DFT results

Compound	Symmetry	Case	Functional	Upper cut-off frequency enclosing 50% of the integrated spectral thermal conductivity κ(ω) [cm⁻¹]	Upper cut-off frequency enclosing 90% of the integrated spectral thermal conductivity κ(ω) [cm⁻¹]
CuScTe2	R3m	at 300 K	r2SCAN+rVV10	42	81
TiOBr	Pmmn	at 300 K	r2SCAN+U+rVV10	75	334
Li₂N₂Zr	P-3m1	for T = 600 K	r²SCAN	121	388
Cu₂HgS₂Se₂Si	Fmm2	for T = 300 K	r²SCAN	29	90
AgF₆MgRh	P-31c	for T = 300 K	r²SCAN	52	200
metavariscite-type InPO₄·2H₂O	-	for T = 300 K	r²SCAN	56	109
kesterite Cu2ZnGeS4	I-4	at 600 K	r²SCAN	40	70
Cr₃Mg₂ScSe₈	R-3m	for T = 300 K	r²SCAN	42	98
ClN₃Pa₂	C2/m	for T = 600 K	r2SCAN+rVV10	49	393
paolovite (Pd₂Sn)	-	for T = 300 K	r²SCAN	48	126
HfO₆V₂	C2/m	for T = 300 K	r2SCAN+U	58	317
Bi₂CaO₆	P4₂/mnm	for T = 600 K	r²SCAN	55	164
anticotunnite Cs₂Se	-	for T = 300 K	r2SCAN+rVV10	23	70
Ge₂NaO₆Sc	C2/c	for T = 300 K	r²SCAN	65	263
ordered MgTe₀.₅S₀.₅	R3m	for T = 300 K	r2SCAN+rVV10	53	132
LaCuMnSe3	P21/m	at 300 K	r²SCAN	34	102
La4N2Te3	C2/m	at 300 K	r2SCAN+rVV10	46	265
MnSb2O6	P-31m	at 300 K	r2SCAN+U	83	244
LiMn₄O₈	P2₁2₁2₁	for T = 600 K	r2SCAN+U	72	130
A15 GeMo₃	Pm-3n	for T = 600 K	r²SCAN	131	224
GaO₆SbTi	P4₂nm	for T = 300 K	r²SCAN	87	213
Cr₄InMnS₈	F-43m	for T = 300 K	r²SCAN	52	145
Er₃GaNiS₇	P6₃	for T = 600 K	r²SCAN	35	89
Tb2Sn2O7	Fd-3m	at 600 K	r²SCAN	49	253